DFT results

Calculations on an N atom (in C4H12NSi; bonded to 2 C and Si, and to Hf of the surface) of the adsorbed product of the step SiH2(NEt2)2 → SiH2(NEt2)* + NEt2* on bare m-HfO2(-111) surface (coverage 0.76 per nm²) with r²SCAN ΔSCF on r²SCAN+rVV10 geometries (remark: not checked against measurements; the product may have lower forms) yield a core-level N 1s binding-energy shift relative to N bonded to 2 C and Si in gaseous SiH2(NEt2)2 of 0.80 eV, an initial-state part of the N 1s shift (relative to N bonded to 2 C and Si in gaseous SiH2(NEt2)2) of 1.99 eV and a final-state (screening) part of the N 1s shift (relative to N bonded to 2 C and Si in gaseous SiH2(NEt2)2) of -1.19 eV.
With HSE06 ΔSCF on r²SCAN geometries, we obtain for K incorporated on the Ga sublattice in alpha-GaN (charge -2, atom: N with 3 Ga at 1.85 to 1.86 Å and 1 K at 2.41 Å, 2.4 Å from the defect) (remark: such values missed their lab check) a N 1s core-level shift relative to the perfect crystal of -2.13 eV.
Calculations on Si incorporated on the Al sublattice neighboring N incorporated on the O sublattice in α-Al2O3 in R-3c, no. 167 (charge -2, atom: N with 1 Si at 1.69 Å and 3 Al at 1.88 to 1.96 Å, part of the defect) with HSE06 ΔSCF on r²SCAN geometries (remark: such values missed their lab check) yield a N 1s BE shift referenced to the nitrogen-on-oxygen defect with charge -1 of 0.63 eV.
Calculations on an N atom (bonded to 3 H, and to Al of the surface; donating 3 H bonds to F) of intact adsorbed NH3 on AlN(0001) surface with three F atoms per four surface Al atoms (coverage 1.00 per nm²) with PBEsol ΔSCF on r²SCAN+rVV10 geometries (remark: not checked against measurements; the slab has an unscreened polarization field; a bond of the surface opens) yield a N 1s CLS relative to N coordinated to 3 H in an isolated NH3 molecule of 0.84 eV.